First-principles data

[HSE06 on r2SCAN geometries] low-density a-InGaZnO₄ model with ρ = 4.75 g·cm⁻³, Ga atom (bonded to 4 O at 1.83 to 1.86 Å) (the lower in coupling of 2 such), defect-free, quenched sample 8 (remark: such values missed their lab check; a learned potential made the glass): quadrupole interaction constant C_Q of the ⁷¹Ga nucleus = -17.4 MHz